Computed values

Calculations on Fe5SbAs3 (Imm2) (+6.75% shear strain between [001] and [100]) with PBEsol+DMFT yield a maximum dynamically screened moment of a d shell in the paramagnetic state of 1.420 Bohr magnetons, a maximum equal-time d-shell moment of 2.136 Bohr magnetons and an effective mass enhancement of 2.502.
Calculations on LiICl2 (P63/mmc) (at 1 GPa) with rSCAN yield a cell volume per atom of 25.9 A^3/atom.
With PBEsol, we obtain for Fe3Au2 (P4/mmm) a cell volume per atom of 13.8 A^3/atom.
Calculations on MnCo2 (Fd-3m) with PBEsol yield a magnetic moment of 2.21 μB per atom.
With PBEsol, we obtain for In3Al2As2Sb3 (Cm) a cell volume per atom of 29.7 A^3/atom.
With r2SCAN-L, we obtain for cubic potassium tantalate (+0.5% biaxial strain in the (110) plane) a strain energy per atom of 0.653 meV/atom and an average in-plane stress (tensile positive) of 2.001 GPa.
Calculations on Ca5Au4Mg (P4/mmm) (-1.2% uniaxial strain along [001]) with PBEsol yield a cell volume per atom of 24.1 A^3/atom.
With PET-OMat-S (machine-learned potential), we obtain for NbMoPt6 (P4/mmm) (-1% biaxial strain in the (001) plane) a cell volume per atom of 15.7 A^3/atom.
With PBEsol, we obtain for Al2B2P3As (P3m1) a B0 of 102 GPa.
Calculations on Re7Fe (Fm-3m) with WC yield an electronic DOS in a window of about ±0.2 eV centered on the Fermi energy of 0.893 states/eV per atom, a spin polarization around the Fermi energy of -13.70 % and a maximum local spin moment of 1.054 Bohr magnetons.
Calculations on MnMo7 (P4/mmm) (+0.8% biaxial strain in the (100) plane) with LDA yield an electronic DOS in a window of about ±0.2 eV centered on the Fermi energy of 0.908 states/eV per atom, a spin polarization around the Fermi energy of 12.66 % and a maximum local spin moment of 0.534 Bohr magnetons.
With PBEsol, we obtain for LaLuV2O8 (I-4m2) (-0.8% biaxial strain in the (100) plane) a cell volume per atom of 13.6 A^3/atom.